InGaZnO4 (amorphous, low density, 5.53 g/cm³), In atom (with a share of the trapped electrons; neighbours O at 2.16, 2.19 and 2.21 Å; nearest metal Zn at 2.99 Å; 2.16 Å from the defect) at an O vacancy holding one H (charge -1; as H on metal; the missing O was bonded to 1 In, 1 Ga and 2 Zn; nearest metals Ga at 1.9 Å, Zn at 2.0 Å, In at 2.2 Å, Zn at 2.7 Å and Ga at 3.5 Å) by LAK on r2SCAN geometries (remark: such values missed their lab check, which had only other elements; a learned potential made the glass; it may ionize in a larger cell; metals trap two of the electrons, and in HSE06 such forms are almost never as stable as charge +1) => quadrupole coupling constant C_Q of ¹¹⁵In -174 MHz, asymmetry η_Q of the quadrupole coupling tensor 0.72